DFT results

Task: estimate the MS1 result for TaTcIrAl (space group #131).
Answer: volume 15 Å³ per atom

Task: estimate the PET-OMat-S (machine-learned potential) result for Hf5RhRu4 (space group P4/mmm) (-1% biaxial strain in the (001) plane).
Answer: volume 17 Å³ per atom

Q: What does r²SCAN give for Li2ZnGeO4 (space group #121)?
A: The volume is 11 Å³ per atom.

Task: estimate the r²SCAN+D4 result for GaAl2C (space group #194).
Answer: volume 13 Å³ per atom